DFT results

## amorphous Al2O3 with 7.2 OH/nm², Mo(CO)6 adsorbed on a full inhibitor layer of trimethoxy(phenyl)silane (bound by SiPh(OMe)3 + H* → SiC8H11O2* + CH4O; 1.8 per nm²), less one molecule per cell,, cell footprint 1.11 nm²
HSE06-D3(BJ)//r2SCAN+rVV10 results
remark: not checked against measurements; one patch of a glass that a learned potential made; the slab has a lower form
E_ads of the molecule (negative = bound): -0.86 eV

## amorphous SiO2 with 4.1 OH/nm², bis(ethylcyclopentadienyl)ruthenium adsorbed on a full inhibitor layer of (dimethylamino)dimethyl(octyl)silane (bound by SiMe2(nOct)(NMe2) + H* → SiC10H23* + C2H7N; 2.8 per nm²), cell footprint 1.45 nm²
optB88-vdW//r2SCAN+rVV10 results
remark: not checked against measurements; one patch of a glass that a learned potential made; the slab has a lower form
E_ads of the molecule (negative = bound): -1.43 eV